Simulation summary

Calculations on Bi replacing As (Bi_As) (6-fold site) in Zn4As2Se (Cmcm, orthorhombic) (site fraction 1/8) with MACE-MPA-0 (machine-learned potential) yield a substitution energy of 0.83 eV. With SOGGA, we obtain for Ge replacing Al (Ge_Al) in L12 AlPt3 (site fraction 1/8) a substitution energy of 1.42 eV.